| crystal | symmetry | system | functional | remark | formation energy [eV per atom] |
|---|---|---|---|---|---|
| TaSi4C5 | P3m1 | - | PBEsol | - | -0.08 |
| scandium gold germanide (ScAuGe) | P6₃mc, No. 186 | - | LDA | - | -0.84 |
| GeScInTe4 | Cmme | - | PW91 | doubtful: it includes the strain energy of another functional's geometry | -0.47 |
| Pt₂Ir₂GeSi₃ | Pm, No. 6 | - | LAK | doubtful: it includes the strain energy of another functional's geometry | -0.63 |
| Na2CrV2O8 | Pba2 | - | PBE+U | - | -2.23 |
| GaAlNSb | P3m1 | - | PBEsol | - | -0.15 |
| SbTaC2 | P63mc | - | LDA | doubtful: it relaxed to a cell whose proportions differ from the given one's by over 8% | 0.75 |
| GeSn₂N₄ | Pm, No. 6 | - | PBEsol | - | 0.11 |
| tantalum tungsten molybdenum selenide (TaW₂MoSe₈) | Pmm2, No. 25 | - | PBE+D3(BJ) | - | -0.64 |
| Ga₅AlN₅Sb | Cm, No. 8 | - | PBEsol | - | -0.49 |
| tantalum niobium carbide (Ta₃Nb₃C₄) | P3m1, No. 156 | - | PBE | - | -0.63 |
| manganese cobalt palladium germanide (Mn₂CoPdGe₂) | P-6m2, No. 187 | - | MACE-MPA-0 (machine-learned potential) | - | -0.21 |
| Ba₂SrSO₆ | Fm-3m, No. 225 | - | r2SCAN | - | -2.41 |
| Na₄BaS₂Cl₂ | P4/mmm, No. 123 | - | PBE | - | -1.48 |
| Mg3MnZn2O6 | P3m1 | P3m1 order with 12% unlike pairs | PBE | doubtful: it includes the strain energy of another functional's geometry | -2.02 |
| Ni₈Ge₃Si₅ | Cm, No. 8 | - | LDA | doubtful: it includes the strain energy of another functional's geometry | -0.44 |
| BaCaPb2O6 | P4/mmm | - | PBEsol | - | -1.66 |
| BaReH9 | P63/mmc | - | PBEsol | - | -0.34 |
| Rb4Br3Cl | Pm-3m | - | PET-OMAD-S (machine-learned potential) | - | -1.87 |
| gallium indium nitride (Ga₃InN₄) | P-43m, No. 215 | - | revPBE | - | -0.28 |
| tantalum tungsten sulfide (TaWS₄) | P-6m2, No. 187 | - | SCAN | doubtful: it includes the strain energy of another functional's geometry | -0.98 |
| intermetallic LiPtInPb | F-43m, No. 216 | - | PET-OMat-S (machine-learned potential) | - | -0.32 |
| Bi₃SbS₆ | R3m, No. 160 | - | PBE+D3(BJ) | - | -0.43 |
| Zn4S5F3 | Imm2 | - | PBE | - | -0.76 |
| Na₃BiSbCl₉ | P3m1, No. 156 | - | PET-MAD-S 1.6 (machine-learned potential) | - | -1.42 |
| chalcopyrite LiInSe₂ | - | - | PBE | - | -0.88 |
| RuCrCN | P6₃mc, No. 186 | - | SevenNet-l3i5 (machine-learned potential) | - | 0.15 |
| antiperovskite MgCo₃C | - | - | PET-OMat-S (machine-learned potential) | - | -0.10 |
| lead calcium zirconium oxide (PbCaZr₂O₆) | P4/mmm, No. 123 | - | PBE | - | -2.79 |
| ScBi2SbTe6 | R3m | - | PBE+D3(BJ) | - | -0.43 |
| intermetallic MoRu₂Al | Fm-3m, No. 225 | - | BLYP | - | -0.32 |
| intermetallic Ho₂Re₄Ni₅ | Ibam, No. 72 | - | PBE | - | -0.01 |